DFT results

Calculations on a shorted FeCAP made of (111)-oriented Pca21 Hf<sub>0.5</sub>Zr<sub>0.5</sub>O<sub>2</sub> and Ru(0001) electrodes (6 cation planes thick, ordered alloy, hcp Ru strained to fit the film, abrupt single-domain model, polarization counted from cubic fluorite, with 1/2 F added for each outermost cation at its top interface, polarized away from the top interface, planes counted from the interface that the polarization points away from) with r²SCAN+rVV10 (remark: not checked against measurements) yield an out-of-plane polar displacement of cations relative to anions in cation layer 1 of 0.44 angstrom, an out-of-plane polar displacement of cations relative to anions in cation layer 2 of 0.18 angstrom, an out-of-plane polar displacement of cations relative to anions in cation layer 3 of 0.18 angstrom, an out-of-plane polar displacement of cations relative to anions in cation layer 4 of 0.18 angstrom, an out-of-plane polar displacement of cations relative to anions in cation layer 5 of 0.18 angstrom and an out-of-plane polar displacement of cations relative to anions in cation layer 6 of 0.23 angstrom. With r²SCAN+rVV10, we obtain for a wurtzite Al<sub>0.67</sub>Sc<sub>0.33</sub>N(0001) capacitor with short-circuited Pt(111) electrodes (8 cation planes thick, ordered alloy with zigzag chains of the rarer cation, at +2% biaxial strain, fcc Pt strained to fit the film, abrupt single-domain model, planes counted from the interface that the polarization points away from) (remark: not checked against measurements) an out-of-plane polar displacement of cations relative to anions in cation layer 1 of 0.37 angstrom, an out-of-plane polar displacement of cations relative to anions in cation layer 2 of 0.43 angstrom, an out-of-plane polar displacement of cations relative to anions in cation layer 3 of 0.43 angstrom, an out-of-plane polar displacement of cations relative to anions in cation layer 4 of 0.43 angstrom, an out-of-plane polar displacement of cations relative to anions in cation layer 5 of 0.43 angstrom and an out-of-plane polar displacement of cations relative to anions in cation layer 6 of 0.43 angstrom.